First-principles data

At the r²SCAN level, Hf4NiGe (I422) shows a length of lattice vector a of 6.471 Å and a c-axis length of 5.327 Å.

According to r²SCAN, Br_{I} in a sheet of La2GeI2 (1/14 substitution) has a length of lattice vector a of 4.497 Å, a thickness excluding van der Waals radii of 7.492 Å, an average distance from the dopant site to its 3 nearest neighbors of 3.100 Å and a per-atom area change ΔA/A_0 of -0.273 %.